Calculated properties

rhombohedral Ir₂PdNi (R3̄m, rhombohedral), (112̄0)-oriented surface, thickness t = 6.7 Å / DFT (PBEsol) / vacuum work function 4.95 eV
orthorhombic La₂Al₂Ge (Cmcm, orthorhombic), (100)-oriented surface, thickness t = 4.1 Å / hybrid DFT (HSE06) / theoretical E_gap 0.00 eV
LaFeAl2O6 (R3), F substituting for O (site 1 of 2), 16.7% F / DFT (PBEsol) (remark: not the ground state) / net magnetic moment of the simulation cell (spin only) 4 μB / max. atomic spin moment ms 3.326 μB
orthorhombic TiSnS₂Se₂ (Imm2, orthorhombic), (110)-oriented surface, thickness t = 15.3 Å / MVS / ionization potential (IP) 6.36 eV